First-principles data

GaSc3N3As (space group P3m1, trigonal)
functional: DFT (r2SCAN)
formation enthalpy: -1.19 eV/atom

Ta2Ti3C2N3 (space group P3m1)
functional: LAK
remark: doubtful: it includes the strain energy of another functional's geometry
formation enthalpy: -0.91 eV/atom

CuNb (space group Pm-3m)
functional: MACE-MPA-0 (machine-learned potential)
formation enthalpy: 0.18 eV/atom

BiCoO3 (space group R3m, rhombohedral)
functional: DFT (r2SCAN)
formation enthalpy: -1.17 eV/atom

Sr2Ca2PBiO (space group I4mm, tetragonal)
functional: hybrid DFT (HSE06)
formation enthalpy: -1.71 eV/atom

TaVO5 (space group P-1, triclinic)
functional: AM05
remark: doubtful: it includes the strain energy of another functional's geometry
formation enthalpy: -2.66 eV/atom

NbV7C8 (space group P3m1, trigonal)
functional: DFT (PBEsol)
formation enthalpy: 0.01 eV/atom

Au2CO3 (space group P21/m)
functional: DFT (r2SCAN)
formation enthalpy: -0.55 eV/atom

HfZr2Pt2NiAl3 (space group Ima2, orthorhombic)
functional: hybrid DFT (HSE06)
remark: doubtful: it includes the strain energy of another functional's geometry
formation enthalpy: -1.04 eV/atom

GeSi4C7 (space group Amm2, orthorhombic)
functional: DFT (r2SCAN)
remark: doubtful: it includes the strain energy of another functional's geometry
formation enthalpy: 0.97 eV/atom

Ta2SnS4Se2 (space group P3m1, trigonal)
functional: rVV10
formation enthalpy: -0.69 eV/atom

Ga4N3F3 (space group Cm)
functional: DFT (PBEsol)
formation enthalpy: -1.15 eV/atom

CdMgSeTe (space group R3m)
functional: r²SCAN+rVV10
formation enthalpy: -0.92 eV/atom

ordered Ti4FeIn0.5Ga2.5 (space group I4/mmm, tetragonal)
functional: r²SCAN+rVV10
formation enthalpy: -0.38 eV/atom

octafluoronaphthalene (C10F8)
functional: r²SCAN+D3(BJ)
formation enthalpy: -0.85 eV/atom

LiAgHgSiSe4 (space group Pc, monoclinic)
functional: DFT (PBEsol)
formation enthalpy: -0.48 eV/atom

CaHfPb2O6 (space group P4mm)
functional: DFT (PBEsol)
formation enthalpy: -2.16 eV/atom

NbSe2 (space group Pa-3, cubic)
functional: r²SCAN+D3(BJ)
formation enthalpy: -0.54 eV/atom

Hf3NiN (space group Cmcm)
functional: DFT (LDA)
remark: doubtful: it includes the strain energy of another functional's geometry
formation enthalpy: -1.19 eV/atom

Sc3S2 (space group R-3m, rhombohedral)
functional: PET-OMAD-S (machine-learned potential)
formation enthalpy: -1.63 eV/atom

Sc5CoGa4 (space group P4/mmm, tetragonal)
functional: hybrid DFT (HSE06)
remark: doubtful: it includes the strain energy of another functional's geometry
formation enthalpy: -0.64 eV/atom

HfSnPt2S8 (space group C2/c)
functional: LAK
remark: doubtful: it includes the strain energy of another functional's geometry
formation enthalpy: -0.79 eV/atom

TeSe3O8 (space group C2, monoclinic)
functional: SCAN+rVV10
remark: doubtful: it includes the strain energy of another functional's geometry
formation enthalpy: -0.90 eV/atom

delafossite SmCuO2
functional: MACE-MPA-0 (machine-learned potential)
formation enthalpy: -2.44 eV/atom

Bi3SbTe6 (space group R3m, rhombohedral)
functional: SCAN+rVV10
remark: doubtful: it includes the strain energy of another functional's geometry
formation enthalpy: -0.14 eV/atom

In3Al2Sb2As3 (space group Imm2)
functional: DFT (PBEsol)
formation enthalpy: -0.18 eV/atom

ScPtCuSn (space group F-43m, cubic)
functional: DFT (PBEsol)
formation enthalpy: -0.70 eV/atom

La5Cd2Sn (space group I4/mcm)
functional: DFT (r2SCAN)
formation enthalpy: -0.45 eV/atom

NbSn2S6 (space group C2/m, monoclinic)
functional: rev-vdW-DF2
formation enthalpy: -0.68 eV/atom

In3BN3Sb (space group P3m1, trigonal)
functional: r²SCAN+rVV10
formation enthalpy: 0.10 eV/atom

PdAuAl2 (space group Fm-3m)
functional: DFT (r2SCAN)
formation enthalpy: -0.60 eV/atom

RuAu5 (space group C2/m, monoclinic)
functional: DFT (PBEsol)
formation enthalpy: 0.20 eV/atom